Calculated properties

cubic Ba2MgMoO6 (Fm-3m, cubic)
functional: derived from a calculation of effective masses (r2SCAN on HSE06's structure, without spin-orbit coupling)
ratio of the heavier carrier's mean mass to the lighter one's in r2SCAN: 1.90

AsI3 (R-3)
functional: derived from a calculation of effective masses (r2SCAN on HSE06+D3's structure, without spin-orbit coupling)
ratio of the heavier carrier's mean mass to the lighter one's in r2SCAN: 1.55

orthorhombic CsLuZnSe3 (Cmcm, orthorhombic)
functional: derived from a calculation of effective masses (r2SCAN on HSE06's structure, without spin-orbit coupling)
ratio of the heavier carrier's mean mass to the lighter one's in r2SCAN: 1.27

orthorhombic KLuZnSe3 (Cmcm, orthorhombic)
functional: derived from a calculation of effective masses (r2SCAN on HSE06's structure, without spin-orbit coupling)
ratio of the heavier carrier's mean mass to the lighter one's in r2SCAN: 1.49

rhombohedral YI3 (R-3, rhombohedral)
functional: derived from a calculation of effective masses (r2SCAN on HSE06+D3's structure, without spin-orbit coupling)
ratio of the heavier carrier's mean mass to the lighter one's in r2SCAN: 1.57

cubic K3TlF4 (Pm-3m, cubic)
functional: derived from a calculation of effective masses (r2SCAN on HSE06's structure, without spin-orbit coupling)
ratio of the heavier carrier's mean mass to the lighter one's in r2SCAN: 1.20